{"formula": "ZrAlNi6", "sg": "P4/mmm", "xc": "r2SCAN", "crystallographic density Dx [g/cm³]": 8.218, "average nearest-neighbor distance [Å]": 2.508, "a [Å]": 5.123, "c lattice constant [Å]": 3.621, "avg. NN distance at the Al site (12 neighbors) [Å]": 2.530}